Calculations on hexagonal NaLaCu₁₀ (space group No. 191) with PET-OMat-S (machine-learned potential) yield a bulk modulus K of 92 GPa.